DFT results

Calculations on hexagonal MgRhZn [P-62m] with optB88-vdW yield an average DOS within approximately ±0.2 eV of the Fermi level of 0.353 states/eV per atom.
With r²SCAN, we obtain for monoclinic tungsten diphosphide (-3% uniaxial strain along [100]) an average DOS within approximately ±0.2 eV of the Fermi level of 0.259 states/eV per atom, an energy difference ΔE with respect to the unstrained lattice of 17.36 meV/atom and an applied uniaxial stress (σ > 0 for tension) of -12.88 GPa.
Calculations on tetragonal TiCd2Sn [P4/mmm] (on the lattice of TiAu2Sn) with GGA-PBEsol yield an average DOS within approximately ±0.2 eV of the Fermi level of 0.381 states/eV per atom, a mean Fermi velocity ⟨vF⟩ of 5.271 10⁵ m/s, a Drude plasma energy ħω_p averaged over directions of 4.441 eV, a ħω_p,ab of 4.583 eV, a c-axis Drude plasma frequency of 4.144 eV and a product of resistivity and electron mean free path, averaged over directions of 16.61 10⁻¹⁶ Ω m².
With r2SCAN-L, we obtain for orthorhombic HfPd [Cmcm] an average DOS within approximately ±0.2 eV of the Fermi level of 0.636 states/eV per atom and a mean Fermi velocity ⟨vF⟩ of 3.157 10⁵ m/s.
Calculations on tetragonal NbRuNiAl [I-4m2] (at 4 GPa) with HSE06 yield an average DOS within approximately ±0.2 eV of the Fermi level of 0.107 states/eV per atom.
Calculations on hexagonal BaCuSn [P-6m2] (on the lattice of BaAuSn) with MVS yield an average DOS within approximately ±0.2 eV of the Fermi level of 0.657 states/eV per atom and a mean Fermi velocity ⟨vF⟩ of 4.387 10⁵ m/s.
With BEEF-vdW, we obtain for V2Ru5Ir [Amm2] an average DOS within approximately ±0.2 eV of the Fermi level of 1.395 states/eV per atom.
Calculations on monoclinic Ba2AuIn3 [Cm] with HSE06 yield an average DOS within approximately ±0.2 eV of the Fermi level of 0.555 states/eV per atom.
Calculations on tetragonal Ru3CuAl4 [P4/mmm] with AM05 yield an average DOS within approximately ±0.2 eV of the Fermi level of 0.355 states/eV per atom.
Calculations on LaRuIrB2 [I-4m2] with HSE06 yield an average DOS within approximately ±0.2 eV of the Fermi level of 0.157 states/eV per atom, a G_VRH of 80.77 GPa, a Hill Young's modulus EH of 201.7 GPa, an elastic constant C11 of 352.6 GPa, an elastic constant C12 of 95.11 GPa and an elastic constant C13 of 46.73 GPa.
With SCAN, we obtain for tetragonal MgYZn2Hg [I-4m2] an average DOS within approximately ±0.2 eV of the Fermi level of 0.536 states/eV per atom.
Calculations on HfCo3 [Pm-3m] (on the lattice of HfIr3) with r²SCAN yield an average DOS within approximately ±0.2 eV of the Fermi level of 0.762 states/eV per atom, a mean Fermi velocity ⟨vF⟩ of 2.240 10⁵ m/s, an electron spin polarization in an energy window around EF of -28.60 % and a largest atomic spin magnetic moment of 1.306 μ_B.